compound; symmetry; case; experimental value; functional; remark; ionisation energy [eV]
InS; P-6m2; sheet, 3 layers; -; r2SCAN+D3(BJ); -; 6.22
HgSe3Zn2 (100); Imm2, no. 44; 4.1 Å thick film; -; PBE+D3(BJ); -; 5.58
NiO6P2 (11-20); P-31m, no. 162; 9.0 Å thick film; -; PBEsol; not the ground state; 6.97
sellaite (F2Mg); -; (100)-oriented surface, 9.3 Å thick film; -; HSE06@PBE; -; 11.36
layered hexagonal AlN; P63/mmc; (10-10) surface, 14.3 Å film; AlN (P63mc): ionisation energy 9.5 eV (air-exposed epitaxial film, unchanged after sputter and anneal, synchrotron ARUPS); PBE0@PBE; -; 5.78
Al2As3GaIn3P3 (010); Cm, no. 8; 18.4 Å thick film; -; PBEsol; -; 5.20
BiCuOSe (100); P4/nmm, no. 129; 3.9 Å thick film; -; TPSS; -; 3.77
Bi2GaSbTe6; Cm, no. 8; two-dimensional crystal, 1 monolayer; -; r2SCAN+rVV10; doubtful; 5.22
rock salt BaTe (110); -; 7.5 Å thick film; BaTe (cubic, Fm-3m): ionisation energy 4.8 eV (298 K, photoelectric threshold); HSE06; -; 4.04
In2O7SiSn (010); Cm, no. 8; 8.9 Å thick film; -; PBEsol; -; 7.05
GaAl2PAs2; P3m1; (11-20) surface, 7.9 Å film; -; PBE+D3(BJ); -; 5.34
cubic AlP (110); -; 5.8 Å thick film; -; PBE; -; 5.58
Ag2InGaSe4; I-4; (100) surface, 15.0 Å film; -; r2SCAN+rVV10; -; 5.90
ordered W0.5Mo0.5Se1.75Te0.25; Pm, no. 6; two-dimensional crystal, 1 monolayer; -; LDA; doubtful; 5.50
CdH2O2; P-3m1; sheet, 4 layers; -; rev-vdW-DF2; -; 4.47
OsSbSe (100); P21/c, no. 14; 11.7 Å thick film; -; PBEsol; -; 4.74
Cd2S3Zn (100); C2, no. 5; 18.0 Å thick film; -; r2SCAN+D4; -; 6.28
ordered AlP0.5As0.5 (100); P-4m2, no. 115; 13.9 Å thick film; -; HSE06; -; 5.93
BiSbSeTe2; C2/m, no. 12; two-dimensional crystal, 1 monolayer; -; rSCAN; -; 5.31
SSeSn; P63mc, no. 186; two-dimensional crystal, 4L; -; r2SCAN+rVV10; doubtful; 6.66
AgBiCl2O; Cmcm, no. 63; two-dimensional crystal, 2L; -; r2SCAN+D3(BJ); doubtful: the cells may differ in a second way, such as a distortion that only some of them made, so their differences needn't come from the stated change; 5.29
O2Ti; -; (001)-oriented slab, approximately 9 Å thick; -; PBEsol; -; 6.64
CGeSi4 (010); Cm, no. 8; 3.6 Å thick film; -; PBE; -; 5.09
2H-Te2W; P63/mmc, no. 194; two-dimensional crystal, 4L; -; PBE+rVV10L; -; 4.65